DFT results

r²SCAN+rVV10 run on C15H13NO5S in P-1, no. 2 finished: 2p orbital population per N atom (occupied states) = 1.9, centroid of the occupied N 2p PDOS (E_VBM = 0) = -8.50 eV, 3p orbital population per S atom (occupied states) = 2.7, centroid of the occupied S 3p PDOS (E_VBM = 0) = -5.07 eV
DFT-r2SCAN run on Mg2RhAg in Fm-3m finished: volume per atom = 16.1 A^3/atom
DFT-r2SCAN run on Fe2MoAl in P4/mmm, no. 123 finished: EFG tensor eigenvalue V_zz for Fe = 0.80 ×10²¹ V/m², η_Q(Fe) = 0.69, EFG tensor eigenvalue V_zz for Mo = 3.35 ×10²¹ V/m², η_Q(Mo) = 0.30, absolute value of eQV_zz/h at the molybdenum nucleus = 1.78 MHz, Mo NQR frequency ν_NQR (highest line) = 0.526 MHz
DFT-r2SCAN run on TiCoPdSn in I-4m2, no. 119 finished: reflection dip wavelength λ_dip = 500 nm, reflectivity at the dip = 47 %
DFT-r2SCAN run on BiHfGe2O8 in I-4m2, no. 119 finished: shear modulus G = 74.8 GPa, modulus of elasticity in tension = 197 GPa, Poisson ratio = 0.32, density ρ = 7.39 g/cm³, incompressibility K = 178 GPa, A_U = 1.4
DFT-r2SCAN run on Ca3Ni7Pt2 in R-3m, no. 166 finished: plasma energy ħω_p = 3.16 eV, √⟨v_F²⟩ = 3.10 ×10⁵ m/s, ρλ = 17.3 ×10⁻¹⁶ Ω m², minimum unscreened plasma frequency = 2.94 eV, ħω_p (max) = 3.26 eV, ρλ product along the best axis = 16.0 ×10⁻¹⁶ Ω m²
DFT-r2SCAN run on Ba2CuMgSb2F14 in P-1, no. 2 finished: Cu-site μ_spin magnitude (incl. SOC) = 0.76 μ_B, net spin moment with SOC = 1.00 μB per formula unit
DFT-HSE06 run on C6H12O2 in P-1, no. 2 finished: calculated smallest direct gap = 7.19 eV, calculated band gap in the presence of spin-orbit coupling = 7.12 eV
r²SCAN+rVV10 run on HfHSeI in R3m, no. 160 finished: valence-band separation E_v1 − E_v2 = 0.73 eV
r²SCAN+U run on Tl2UF6 in Immm, no. 71 finished: VBM offset between the two spin channels = 2.06 eV, conduction band edge splitting ΔE_c between spin channels = 0.91 eV
r²SCAN+rVV10 run on As8Te9 in R-3m finished: plasma energy ħω_p = 0.63 eV, √⟨v_F²⟩ = 3.60 ×10⁵ m/s, ρλ = 483 ×10⁻¹⁶ Ω m², minimum unscreened plasma frequency = 0.40 eV, ħω_p (max) = 0.71 eV, ρλ product along the best axis = 384 ×10⁻¹⁶ Ω m²
r²SCAN+rVV10 run on BaTi4Te8 in R-3m, no. 166 finished: ⟨V_Bader⟩(Ba) = 31.2 Å^3, ⟨V_Bader⟩(Ti) = 11.3 Å^3, ⟨V_Bader⟩(Te) = 42.4 Å^3
DFT-r2SCAN run on Ag2MgGaS4 in I-4, no. 82 finished: net magnetization = 0.07 Bohr magnetons per atom
r²SCAN+rVV10 run on C12H8Cl2N2O2Os in Pc, no. 7 finished: cohesive energy including spin-orbit coupling = 5.33 eV per atom
DFT-r2SCAN run on Pu2Pt4GaSi3 in P-4m2, no. 115 finished: Pu 6d projected DOS at the Fermi level (states/eV per Pu atom) = 0.56, Pu 5f projected DOS at the Fermi level (states/eV per Pu atom) = 1.36, Pt 5d projected DOS at the Fermi level (states/eV per Pt atom) = 0.33, Ga 4s projected DOS at the Fermi level (states/eV per Ga atom) = 0.033, Ga 4p projected DOS at the Fermi level (states/eV per Ga atom) = 0.42, Si 3p projected DOS at the Fermi level (states/eV per Si atom) = 0.33
DFT-r2SCAN run on RbK(O2)2 in C2/m finished: net magnetization = 0.33 Bohr magnetons per atom